Simulation summary

With r2SCAN+rVV10, we obtain for an IrIn₃₁Te₁₆Se₃₂(1 1 1) slab (Cm, monoclinic) (remark: perhaps lowered by a distortion) an E_surf of 0.46 J/m².

Calculations on an interstitial palladium atom in Zr₆ZnN₄ (Cmcm, orthorhombic) with r2SCAN yield a change in total magnetic moment of the cell on adding one Pd atom of 0.00 μB.

Calculations on olivine-type ZnLi₂Br₄ with r2SCAN+rVV10 yield an E_f of -1.43 eV/atom.

Calculations on the (132) surface of Lu2Zr2O7 (C2/m) with r2SCAN yield an E_surf of 1.21 J/m².

Calculations on RuSn₇Ag₁₆Te₈S₁₆ (P1, triclinic) with r2SCAN+rVV10 yield a density ρ of 5.62 g/cm3, a ΔE vs. competing phases of 104 meV atom⁻¹ and a cohesive energy of 3.36 eV/atom.

With HSE06, we obtain for RaZrO3 (Pm-3m) a mean atomic volume of 15.1 A^3/atom.

With r2SCAN, we obtain for a Pr₃Si₂(1 1 1) slab (P4/mbm, tetragonal) a workfunction of 3.47 eV.

With r2SCAN+rVV10, we obtain for In₂CuAsTe₂ (I-4m2, tetragonal) a degree of elongation of the equilibrium particle shape of 1, a flatness of the Wulff construction of 1.44, a Wulff area ratio A_{hkl}/A_total for the dominant form of 45 %, an average surface energy γ_avg of the Wulff particle of 0.534 J/m², a 5 nm particle formation energy of -0.211 eV/atom and a sphericity of the equilibrium crystal shape of 0.91.

With r2SCAN, we obtain for a PdTb₂BaO₅(1 0 1) slab (P4/mbm, tetragonal) (remark: 4f levels left out) an ionization energy of 4.23 eV.

Calculations on WSc₂Ba₃O₉ (P-3m1, trigonal) with r2SCAN yield a bulk modulus of 143 GPa.

With r2SCAN, we obtain for GaCuTeS (I2₁2₁2₁, orthorhombic) a bulk modulus of 66 GPa.

With r2SCAN+U, we obtain for Al₁₅Cu₈SbO₃₂ (C2/m, monoclinic) an E_f of -2.53 eV/atom.

With r2SCAN, we obtain for Pt₅Co₃ (Cmmm, orthorhombic) a degree of elongation of the equilibrium particle shape of 1.013, a flatness of the Wulff construction of 1, an average surface energy γ_avg of the Wulff particle of 1.83 J/m², a 5 nm particle formation energy of 0.077 eV/atom and a sphericity of the equilibrium crystal shape of 0.91.

Measurements on SmCsGeSe4 (P212121) find a density of 5.134 g/cm³ (orthorhombic, X-ray density). With HSEsol, we obtain for SmCsGeSe₄ (P2₁2₁2₁, orthorhombic) a density ρ of 5.15 g/cm3 and a ΔE vs. competing phases of -31 meV atom⁻¹.

With the study of a defect (r2SCAN, against HSE06's band edges), we obtain for interstitial Al in alpha-PbO2-type SnO2 (Pbcn) a ΔHf of the defect at EF = E_VBM + Eg/2 in its most favorable growth limit of -2.25 eV and a ΔEf of the interstitial (EF at mid-gap, μ of the pure element) of -6.36 eV.

With r2SCAN, we obtain for a neutral oxygen vacancy in YO (R-3m, rhombohedral) (O-rich) a formation energy E_f of 6.98 eV.

With r2SCAN+rVV10, we obtain for stannite ZnCu₂SiSe₄ a bulk modulus of 75 GPa.

With r2SCAN, we obtain for Zn₇Ni₅Ca (Imm2, orthorhombic) a bulk modulus of 121 GPa.

With the study of doping limits (r2SCAN, against HSE06's band edges), we obtain for monazite-type SrSeO₄ an n-type doping limit (E_CBM − EF) of 1.01 eV and an EF − EV at the p-type doping limit of 1.78 eV.

With r2SCAN, we obtain for Zn₅Ni₆Ti (Cmmm, orthorhombic) a mean atomic volume of 11.8 A^3/atom.

With r2SCAN, we obtain for CdCuAgSiS₄ (I-4, tetragonal) a donor level depth EC − ED (hydrogenic model) of 35.1 meV, a hydrogenic donor radius of 21.8 Å and a total (electronic + ionic) dielectric constant ε0 for screening of a point charge of 9.4.

With r2SCAN+U, with faces that a learned potential relaxed and DFT didn't, we obtain for C2/c FeSiO₃ clinopyroxene a formation energy of a 5 nm nanoparticle from MLIP-relaxed slabs (no DFT relaxation) of -2.377 eV/atom.

Calculations on Ba₂NF (R-3m, rhombohedral) with r2SCAN+rVV10 yield an E_f of -2.03 eV/atom.

With r2SCAN, we obtain for Mn₃Sr₂O₈ (R-3m, rhombohedral) a mean atomic volume of 12.6 A^3/atom.